Simulation summary

Si-N cleavage reaction in silicon nitride wet etching by aqueous HF2⁻ (model cluster Si(OH)3-NHSiF3), 3 extra explicit H2O, [etchant] = 1 M, associative pathway
functional: ωB97M-V/C-PCM//B3LYP-D4
remark: this method missed its lab check
Gibbs energy of the third intermediate relative to the separated reactants (adduct, 25 °C): 18.7 kJ/mol
Gibbs energy of the fourth transition state relative to the separated reactants (Si-N breaks, 25 °C): 21.8 kJ/mol
Gibbs energy of the product complex relative to the separated reactants (25 °C): -23.7 kJ/mol

amorphous SiO2 of low density, one Ne atom, at one cell's bottleneck, in a ring of 8 Si and 8 O atoms, centred 2.29 Å from the nearest atom of the undisturbed glass, closest contact Ne to O 2.51 Å
functional: rev-vdW-DF2 on r2SCAN+rVV10 geometries
remark: not checked against measurements; the glass is a bond-switching model
barrier to permeation (highest point of the easiest path through the glass, relative to the free gas): 0.25 eV
barrier to diffusion (highest point of the easiest path through the glass, relative to the lowest site): 0.32 eV

clean Ru(0001), O atom (bonded to 2 H, and to Ru of the surface) of intact adsorbed H2O, surface coverage 0.99 nm⁻²
functional: RPBE ΔSCF on r2SCAN+rVV10 geometries
remark: not checked against measurements
core-level O 1s binding-energy shift (relative to O bonded to 2 H in gaseous H2O, after adding the adsorbate-free surface's work function): -1.89 eV

gas-phase dissociative ionization e⁻ + IrCp(CO) → Ir(CO)⁺ + Cp + 2 e⁻
functional: ωB97M-V//ωB97X-D3(BJ)
remark: not checked against measurements; a ground state's spin is unsure
thermochemical threshold energy at 0 K: 11.58 eV

CrB-type CaSi, (110)-oriented single crystal, current in the (110) plane at 90° to [001], completely diffuse boundary scattering at the surfaces
functional: r2SCAN + a Boltzmann size-effect model
remark: not checked against measurements; its bulk resistivity comes from a calculation that missed its lab check
square-wire resistivity at 295 K (5 nm wide): 187 μΩ cm
square-wire resistivity at 295 K (10 nm wide): 123 μΩ cm
square-wire resistivity at 295 K (20 nm wide): 91.2 μΩ cm

amorphous In-Ga-Zn oxide (In:Ga:Zn = 4:1:1), In atom (bonded to 5 O; 3.34 Å from the defect) at interstitial H (charge -1; as H on metal; nearest metals Zn at 1.7 Å, Ga at 1.7 Å, Zn at 2.3 Å, Zn at 2.7 Å and Ga at 3.1 Å)
functional: r2SCAN
remark: such values missed their lab check, which had only other elements; a learned potential made the glass; usually not the lowest form at this charge
quadrupole coupling C_Q of ¹¹⁵In: -211 MHz
field-gradient asymmetry η: 0.61

wurtzite ZnO (P63mc), interstitial N, charge +1, Cs symmetry
functional: HSE06 at r2SCAN's lattice
bond length N-O (at the defect): 1.239 Å

pseudomorphic Al0.5Ga0.5N on GaN(0001), model's 72 N atoms bonded to four Ga in the GaN in a stack
functional: PBEsol on HSE06 geometries
remark: atoms' shifts narrowly missed their lab check; one small model of the interface; the alloy is an ordered stand-in
mean initial-state N 1s binding-energy shift (relative to the mean line inside the GaN): 0.01 eV
lowest initial-state N 1s binding-energy shift (relative to the mean line inside the GaN): -0.11 eV
highest initial-state N 1s binding-energy shift (relative to the mean line inside the GaN): 0.10 eV

Au3Cd5 (I4/mcm), r2SCAN structure
functional: r2SCAN
ballistic conductance per area (across the (001) plane): 0.356 ×10¹⁵ S/m²
ballistic conductance per area (across the (100) plane): 0.334 ×10¹⁵ S/m²
ballistic conductance per area (across the (110) plane): 0.308 ×10¹⁵ S/m²
ballistic conductance per area (across the (101) plane): 0.341 ×10¹⁵ S/m²
ballistic conductance per area (across the (111) plane): 0.341 ×10¹⁵ S/m²

gaseous TiF2Cl2, name: dichlorodifluorotitanium
functional: ωB97X-D3(BJ)
zero-point energy: 0.213 eV
lowest harmonic wavenumber: 126 cm-1
highest harmonic wavenumber: 809 cm-1

Ge(110) with a monolayer of H (one on each outermost Ge atom), etch step (*Ge)(*GeH)2GeH + HBr(g) → (*Ge)(*GeH)2GeBr + H2(g) (HBr replacing H), 1.36 nm² surface cell
functional: r2SCAN+rVV10
remark: its k-points omit Γ, so the gap may be too wide
highest occupied level of the slab (before the step, relative to vacuum): -4.97 eV
lowest unoccupied level of the slab (before the step, relative to vacuum): -2.84 eV
highest occupied level of the slab (after the step, with any gaseous product gone, relative to vacuum): -5.21 eV

monoclinic HfO2 (P21/c), C migration by the interstitial mechanism, path: the lowest for long-range travel along one line, charge +4
functional: r2SCAN
remark: a rival form or path lies close; not checked against measurements
migration barrier at a hydrostatic volume change of -1.5%: 0.427 eV
migration barrier at a hydrostatic volume change of +1.5%: 0.821 eV
migration barrier at -2% biaxial strain in the (001) plane: 0.861 eV
migration barrier at +2% biaxial strain in the (001) plane: 0.496 eV
migration barrier at -1% strain under uniaxial stress along [100]: 0.444 eV
migration barrier at +1% strain under uniaxial stress along [100]: 0.850 eV

isolated Na⁰–Co⁰ atom pair, different orbitals for different spins, lowest state found
functional: scalar-relativistic r2SCAN
expectation value of S² (1 Å apart): 0.00
expectation value of S² (1.1 Å apart): 0.00
expectation value of S² (1.2 Å apart): 0.00
expectation value of S² (1.3 Å apart): 2.03
expectation value of S² (1.4 Å apart): 2.04
expectation value of S² (1.5 Å apart): 2.05

Ta2N (tantalum nitride) (P-31m), F interstitial migration
functional: r2SCAN+rVV10 on rescaled r2SCAN geometries
remark: not checked against measurements; reaching this path from the most stable site may cost more
migration barrier for diffusion within the (001) plane (without zero-point energy): 0.96 eV
migration barrier for diffusion within the (001) plane (with zero-point energy from r2SCAN): 0.91 eV

an isolated pair of neutral Si and Ti atoms, lowest electronic state found
functional: scalar-relativistic r2SCAN
highest occupied orbital energy (1 Å apart): -2.74 eV
highest occupied orbital energy (1.1 Å apart): -3.37 eV
highest occupied orbital energy (1.2 Å apart): -3.46 eV
highest occupied orbital energy (1.3 Å apart): -3.37 eV
highest occupied orbital energy (1.4 Å apart): -3.10 eV
highest occupied orbital energy (1.5 Å apart): -3.80 eV

hexagonal La2O3(0001) surface with a hydroxyl density of 10.0 OH/nm², HfCl4 adsorbed, A = 1.20 nm², P = 10 Pa
functional: transition-state theory on ωB97M-V//r2SCAN+rVV10
remark: not checked against measurements; includes a rearrangement of the surface; the slab has a lower form; the surface has many forms, and lower ones may exist
log10 of the equilibrium fractional coverage by the intact molecule, ignoring reactions (250 °C): 0.0

bare Cu(111), HfI4 adsorbed on a full inhibitor layer of pyridine (bound by pyridine → C5H4N* + ½ H2; 4.7 per nm²), 1.48 nm² cell
functional: r2SCAN+rVV10
remark: not checked against measurements
molecular adsorption energy (negative if bound): -0.61 eV

Si(100)-(2×1), with one Cl on each dimer atom, after replacing 5.1 Cl per nm² by F, 1.18 nm² cell
functional: HSE06//r2SCAN+rVV10
remark: r2SCAN+rVV10 missed its lab check on level shifts
highest occupied level of the slab's upper half (relative to vacuum): -6.91 eV
lowest unoccupied level of the slab's upper half (relative to vacuum): -5.22 eV

defect complex of an oxygen vacancy and an added hydrogen atom near the a-Al2O3/a-InGaZn4O7 heterointerface, in the amorphous InGaZn4O7, 6.4 Å away from interface 1
functional: HSE06
remark: one site in one model; the glass itself may hold the carrier; the passivant doesn't stay bonded at the defect; includes a wider rearrangement of the stack; this method missed its lab check
transition level above valence band of amorphous InGaZn4O7 (+3/+1): 2.01 eV

Ir (Fm-3m), 1/6[11-2](111) slip, on the plane adjacent to an intrinsic stacking fault (twinning path)
functional: r2SCAN
slip vector length: 1.570 Å

amorphous In-Ga-Zn oxide (In:Ga:Zn = 1:3:2), O atom (bonded to 2 Ga and 1 Zn; 2.54 Å from the defect) at an O vacancy (charge 0; the missing O was bonded to 2 In, 1 Ga and 1 Zn; nearest metals In at 1.4 Å, Ga at 1.6 Å, In at 2.5 Å, Zn at 2.6 Å and Ga at 3.7 Å)
functional: r2SCAN
remark: not checked against measurements; a learned potential made the glass; with the core hole its sign may differ
initial-state O 1s binding-energy shift (relative to its element's mean in the defect-free film): -0.30 eV
initial-state O 1s binding-energy shift (relative to the same atom without the defect): 0.09 eV

the gas-phase dissociative ionization e⁻ + SnCl2(OtBu) → SnCl2⁺ + OtBu + 2 e⁻
functional: PBE0-D3(BJ)//ωB97X-D3(BJ)
remark: not checked against measurements
thermochemical threshold energy at 0 K: 11.22 eV

an N dangling bond (backed by two Si) near the interface of Si3N4 on the polar faces of Al0.25Ga0.75N, 5.2 Å into the amorphous Si3N4 from interface 1, the metal face, (0001), of Al0.25Ga0.75N against Si3N4, total charge +1, reaction: N-H + H on an anion → bare N + H2
functional: r2SCAN
remark: one path at one site in one model; the bonds that change differ from those named; not checked against measurements
reaction energy (final less initial state): 3.70 eV

CHC(C)CH* → CHCC* + CH* on Mo(111)
functional: harmonic transition-state theory on rev-vdW-DF2
remark: this method missed its lab check on barriers; the barrier may be too low, as DFT didn't follow the whole path
log10 of the forward rate constant in s⁻¹ (200 °C): 5.7
log10 of the forward rate constant in s⁻¹ (300 °C): 7.1
log10 of the forward rate constant in s⁻¹ (400 °C): 8.0
log10 of the backward rate constant in s⁻¹ (300 °C, per site at unit coverages): 3.7

C_O substitution in the TaN(001)/amorphous HfO2/TaN(001) sandwich, interface 1, 2.1 Å from the electrode's outermost plane, site bonded to 3 Hf and 1 Ta, 8.0×10¹³ /cm²
functional: HSE06
remark: one site in one model; only its sign was checked against measurements
shift of the electron barrier (positive if the effective work function rises): -0.17 eV

the reaction SiH2I2* → SiH2I* + I* on Si-terminated PtSi(011) (axes b < a < c)
functional: RPBE//rev-vdW-DF2
energy of the transition state relative to the gas-phase reactant: 0.42 eV

In2O3 with an amorphous structure, O atom (bonded to 4 In; 3.88 Å from the defect) at interstitial H (charge +1; as a hydroxyl; nearest metals In at 2.5 Å, In at 2.6 Å, In at 2.7 Å, In at 2.7 Å and In at 2.7 Å)
functional: LAK on r2SCAN geometries
remark: such values missed their lab check; a learned potential made the glass
quadrupole coupling C_Q of ¹⁷O: 1.75 MHz

first transition state in the aqueous cleavage of the Si-Si bond of SiH2(OH)-SiH2OH (a cluster model of silicon) by OH⁻, 3 further explicit waters, etchant at 1 mol/L, associative path; at this point: Si-O forms and H transfer
functional: B3LYP-D4/C-PCM
Si-Si distance (bond to the leaving group): 2.349 Å
magnitude of the imaginary frequency: 785 cm-1
Si-O distance (forming bond): 2.533 Å
angle between the forming bond and the bond to the leaving group: 77 degrees

isolated Na⁰–Al⁰ atom pair, lowest-energy electronic solution found, vs. two non-interacting atoms
functional: scalar-relativistic PBE0
remark: not checked against measurements
interaction energy (2.4 Å apart): -0.135 eV
interaction energy (2.6 Å apart): -0.450 eV

dissociation of adsorbed SiI into adsorbed I and Si on the Si-terminated IrSi(011) surface (lattice parameters b < a < c)
functional: harmonic transition-state theory on rev-vdW-DF2
remark: this method missed its lab check on barriers; an adsorbate has partly split
log10 of the forward rate constant in s⁻¹ (200 °C): 12.0
log10 of the forward rate constant in s⁻¹ (300 °C): 12.1
log10 of the forward rate constant in s⁻¹ (400 °C): 12.2

isolated slab with 12 metal-atom layers built from bulk ferroelectric Pca21 Hf0.5Zr0.5O2 in the (011) orientation, polarization along the c axis, alternating Hf/Zr layers, OH⁻ added to the positive side and H⁺ to the negative side, 1 of each per 37 Å² surface cell
functional: r2SCAN on r2SCAN+rVV10 geometries
remark: not checked against measurements; sensitive to the arrangement of H
vacuum level at the polarization's positive face minus that at its negative face: 1.40 eV

reaction RhCl(CO)2* + O* → RhCl(CO)* + CO2* on the Rh(111) surface
functional: r2SCAN+rVV10//rev-vdW-DF2
remark: this method puts whole depositions too far uphill; the slab's lower magnetic state isn't used
reaction energy (each species adsorbed separately): 0.75 eV